Calculated properties

Formula & Symmetry & System & Functional & Remark & Formation energy E$_{f}$ [eV] \\
\hline
SrBiVO$_{5}$ & No. 2 & neutral vacant vanadium site, 32-atom host supercell, chemical potentials taken from the elemental phases & SCAN & doubtful: it includes the strain energy of another functional's geometry & 12.32 \\
WVS3Se & No. 156 & neutral native selenium interstitial, 36-atom cell, from the pure elements & PET-OMat-S (machine-learned potential) & doubtful: it includes the strain energy of another functional's geometry & 2.27 \\